According to DFT (PBE), Al₂S₃ [No. 167] (+2% equibiaxial strain in (0001)) has a relative change in the (0001) interplanar spacing of -1.133 %.